Computed values

r2SCAN+rVV10 gives polar orthorhombic ZrO2 (S.G. 29, Pca21), 6.25% O site vacancies, uncompensated (stress-free, Zr32O60 cell, lowest unconstrained path found for polarization reversal in 32 formula units) (remark: not checked against measurements; the saddle is unconfirmed; its saddle is one of uniform reversal; a path that begins at a vacancy wasn't tried) a transition-state energy for polarization switching, relative to the initial polar state of 37.7 meV per formula unit.
r2SCAN predicts that Ni-substituted polar orthorhombic HfO2 with Ni on 9.38% of cation sites and 4.69% of the O sites vacant to compensate it (stress-free, one quasi-random Hf29Ni3O61 cell, uniform polarization reversal through the tetragonal structure) (remark: not checked against measurements; probably an upper bound; an electronic state is unsure) has a transition-state energy for polarization switching, relative to the initial polar state of 45.1 meV per formula unit.
LDA predicts that wurtzite-structure GaN with 16.7% of its cation sites occupied by Y ((0001) film at -1% biaxial strain, one quasi-random Ga40Y8N48 cell, uniform polarization reversal through the layered hexagonal structure) (remark: not checked against measurements) has a transition-state energy for polarization switching, relative to the initial polar state of 489.3 meV per formula unit and a relative energy of the reversed state (initial state = 0, dopants not redistributed) of 3.7 meV per formula unit.
r2SCAN+rVV10 predicts that Zn-substituted polar orthorhombic ZrO2 with Zn on 3.12% of cation sites and 1.56% of the O sites vacant to compensate it (stress-free, one quasi-random Zr31ZnO63 cell, uniform polarization reversal with the polar and spacer layers swapping roles) (remark: not checked against measurements) has a transition-state energy for polarization switching, relative to the initial polar state of 38.9 meV per formula unit, a relative energy of the reversed state (initial state = 0, dopants not redistributed) of 18.6 meV per formula unit and a Psp (half the switching charge along c) of 49.9 μC/cm².
PBEsol gives Ba-substituted polar orthorhombic HfO2 with Ba on 3.12% of cation sites and 1.56% of the O sites vacant to compensate it ((001) film at -2% biaxial strain, one quasi-random Hf31BaO63 cell, uniform polarization reversal through the tetragonal structure) (remark: not checked against measurements; the tetragonal structure is distorted) a transition-state energy for polarization switching, relative to the initial polar state of 91.0 meV per formula unit, a relative energy of the reversed state (initial state = 0, dopants not redistributed) of 54.6 meV per formula unit and a Psp (half the switching charge along c) of 54.0 μC/cm².
HSE06 on r2SCAN+rVV10 geometries gives Pb-substituted polar orthorhombic HfO2 with Pb on 6.25% of cation sites and 3.12% of the O sites vacant to compensate it (stress-free, one quasi-random Hf30Pb2O62 cell, uniform polarization reversal with oxygen crossing the cation planes, through Pbcm) (remark: not checked against measurements) a transition-state energy for polarization switching, relative to the initial polar state of 170.2 meV per formula unit.
r2SCAN+rVV10 predicts that wurtzite-structure AlN with 8.33% of its cation sites occupied by Sc ((0001) film at +2% biaxial strain, one quasi-random Al44Sc4N48 cell, lowest unconstrained path found for polarization reversal in 48 formula units) (remark: not checked against measurements) has a transition-state energy for polarization switching, relative to the initial polar state of 75.4 meV per formula unit.
LDA predicts that polar orthorhombic (Pca21) ZrO2 with Ti on 6.25% of the cation sites ((001) film at +1% biaxial strain, one quasi-random Zr30Ti2O64 cell, uniform polarization reversal with the polar and spacer layers swapping roles) (remark: not checked against measurements) has a transition-state energy for polarization switching, relative to the initial polar state of 24.0 meV per formula unit, a relative energy of the reversed state (initial state = 0, dopants not redistributed) of 0.0 meV per formula unit and a Psp (half the switching charge along c) of 52.6 μC/cm².
HSE06 on r2SCAN+rVV10 geometries gives wurtzite-structure Al0.67Sc0.33N with 2.08% of its cation sites occupied by In (stress-free, one quasi-random Al31Sc16InN48 cell, uniform polarization reversal through the layered hexagonal structure) (remark: not checked against measurements) a transition-state energy for polarization switching, relative to the initial polar state of 85.3 meV per formula unit.
r2SCAN gives titanium-doped HfO2 in the polar Pca2_1 phase, Ti on 6.25% of cation sites ((111) film at +1% biaxial strain, one quasi-random Hf30Ti2O64 cell, uniform polarization reversal with oxygen crossing the cation planes, through Pbcm) (remark: not checked against measurements) a transition-state energy for polarization switching, relative to the initial polar state of 178.7 meV per formula unit, a relative energy of the reversed state (initial state = 0, dopants not redistributed) of 2.4 meV per formula unit and a Psp (half the switching charge along c) of 73.1 μC/cm².
LDA predicts that silicon-doped Hf0.5Zr0.5O2 in the polar Pca2_1 phase, Si on 6.25% of cation sites ((111) film at -1% biaxial strain, one quasi-random Hf15Zr15Si2O64 cell, uniform polarization reversal with oxygen crossing the cation planes, through Pbcm) (remark: not checked against measurements) has a transition-state energy for polarization switching, relative to the initial polar state of 157.7 meV per formula unit, a relative energy of the reversed state (initial state = 0, dopants not redistributed) of -3.9 meV per formula unit and a Psp (half the switching charge along c) of 78.2 μC/cm².
r2SCAN gives wurtzite-structure ZnO with 33.3% of its cation sites occupied by Mg ((0001) film at +3% biaxial strain, one quasi-random Zn32Mg16O48 cell, lowest unconstrained path found for polarization reversal in 48 formula units) (remark: not checked against measurements) a transition-state energy for polarization switching, relative to the initial polar state of 44.0 meV per formula unit.
r2SCAN+rVV10 predicts that Gd-substituted polar orthorhombic ZrO2 with Gd on 6.25% of cation sites and 1.56% of the O sites vacant to compensate it ((001) film at +2% biaxial strain, one quasi-random Zr30Gd2O63 cell, uniform polarization reversal through the tetragonal structure) (remark: not checked against measurements; the tetragonal structure is no minimum here, so the path may pass by others) has a transition-state energy for polarization switching, relative to the initial polar state of 25.5 meV per formula unit, a relative energy of the reversed state (initial state = 0, dopants not redistributed) of 12.7 meV per formula unit and a Psp (half the switching charge along c) of 41.1 μC/cm².
r2SCAN predicts that Gd,Ti-codoped polar orthorhombic (Pca2_1) ZrO2 with Gd on 6.25% and Ti on 3.12% of the cation sites and compensating vacancies on 1.56% of the O sites (stress-free, one quasi-random Zr29Gd2TiO63 cell, uniform polarization reversal with oxygen crossing the cation planes, through Pbcm) (remark: not checked against measurements) has a transition-state energy for polarization switching, relative to the initial polar state of 130.9 meV per formula unit, a relative energy of the reversed state (initial state = 0, dopants not redistributed) of 7.2 meV per formula unit and a Psp (half the switching charge along c) of 68.5 μC/cm².
r2SCAN predicts that Y- and Ta-codoped o-Hf0.5Zr0.5O2 (Pca2₁), Y at 3.12% and Ta at 3.12% of the cation sublattice (stress-free, one quasi-random Hf15Zr15YTaO64 cell, uniform polarization reversal through the tetragonal structure) (remark: not checked against measurements) has a transition-state energy for polarization switching, relative to the initial polar state of 56.7 meV per formula unit, a relative energy of the reversed state (initial state = 0, dopants not redistributed) of -1.1 meV per formula unit and a Psp (half the switching charge along c) of 51.4 μC/cm².
HSE06 on r2SCAN+rVV10 geometries predicts that Ga- and Ta-codoped o-Hf0.5Zr0.5O2 (Pca2₁), Ga at 12.5% and Ta at 12.5% of the cation sublattice (stress-free, one quasi-random Hf12Zr12Ga4Ta4O64 cell, uniform polarization reversal through the tetragonal structure) (remark: not checked against measurements; the tetragonal structure is distorted) has a transition-state energy for polarization switching, relative to the initial polar state of 13.2 meV per formula unit.
r2SCAN+rVV10 gives polar orthorhombic (Pca21) HfO2 with uncompensated vacancies on 1.56% of the O sites ((001) film at -2% biaxial strain, Hf32O63 cell, uniform polarization reversal with the polar and spacer layers swapping roles) (remark: not checked against measurements) a transition-state energy for polarization switching, relative to the initial polar state of 86.8 meV per formula unit, a relative energy of the reversed state (initial state = 0, dopants not redistributed) of 6.3 meV per formula unit and a Psp (half the switching charge along c) of 60.6 μC/cm².
r2SCAN predicts that cerium-doped ZrO2 in the polar Pca2_1 phase, Ce on 18.8% of cation sites (stress-free, one quasi-random Zr26Ce6O64 cell, lowest unconstrained path found for polarization reversal in 32 formula units) (remark: not checked against measurements) has a transition-state energy for polarization switching, relative to the initial polar state of 8.7 meV per formula unit.
LDA predicts that Al-substituted polar orthorhombic HfO2 with Al on 6.25% of cation sites and 1.56% of the O sites vacant to compensate it ((001) film at -1% biaxial strain, one quasi-random Hf30Al2O63 cell, uniform polarization reversal through the tetragonal structure) (remark: not checked against measurements; the tetragonal structure is distorted) has a transition-state energy for polarization switching, relative to the initial polar state of 68.1 meV per formula unit, a relative energy of the reversed state (initial state = 0, dopants not redistributed) of 39.5 meV per formula unit and a Psp (half the switching charge along c) of 51.8 μC/cm².
r2SCAN+rVV10 gives Mg-substituted polar orthorhombic HfO2 with Mg on 3.12% of cation sites and 1.56% of the O sites vacant to compensate it ((111) film at 0% biaxial strain, one quasi-random Hf31MgO63 cell, lowest unconstrained path found for polarization reversal in 32 formula units) (remark: not checked against measurements) a transition-state energy for polarization switching, relative to the initial polar state of 46.3 meV per formula unit.
PBEsol gives Gd- and Nb-codoped o-ZrO2 (Pca2₁), Gd at 3.12% and Nb at 3.12% of the cation sublattice (stress-free, one quasi-random Zr30GdNbO64 cell, uniform polarization reversal with oxygen crossing the cation planes, through Pbcm) (remark: not checked against measurements) a transition-state energy for polarization switching, relative to the initial polar state of 131.8 meV per formula unit, a relative energy of the reversed state (initial state = 0, dopants not redistributed) of 0.3 meV per formula unit and a Psp (half the switching charge along c) of 66.3 μC/cm².
LDA predicts that polar orthorhombic (Pca21) ZrO2 with Si on 3.12% of the cation sites (stress-free, one quasi-random Zr31SiO64 cell, uniform polarization reversal with the polar and spacer layers swapping roles) (remark: not checked against measurements) has a transition-state energy for polarization switching, relative to the initial polar state of 22.9 meV per formula unit, a relative energy of the reversed state (initial state = 0, dopants not redistributed) of 0.1 meV per formula unit and a Psp (half the switching charge along c) of 51.3 μC/cm².
r2SCAN predicts that La,Sc-codoped polar orthorhombic (Pca2_1) HfO2 with La on 6.25% and Sc on 6.25% of the cation sites and compensating vacancies on 3.12% of the O sites (stress-free, one quasi-random Hf28La2Sc2O62 cell, uniform polarization reversal with the polar and spacer layers swapping roles) (remark: not checked against measurements) has a transition-state energy for polarization switching, relative to the initial polar state of 62.7 meV per formula unit, a relative energy of the reversed state (initial state = 0, dopants not redistributed) of 20.8 meV per formula unit and a Psp (half the switching charge along c) of 42.6 μC/cm².
LDA predicts that La-substituted polar orthorhombic Hf0.5Zr0.5O2 with La on 6.25% of cation sites and 1.56% of the O sites vacant to compensate it ((001) film at +1% biaxial strain, one quasi-random Hf15Zr15La2O63 cell, uniform polarization reversal with the polar and spacer layers swapping roles) (remark: not checked against measurements) has a transition-state energy for polarization switching, relative to the initial polar state of 40.0 meV per formula unit, a relative energy of the reversed state (initial state = 0, dopants not redistributed) of 22.9 meV per formula unit and a Psp (half the switching charge along c) of 41.7 μC/cm².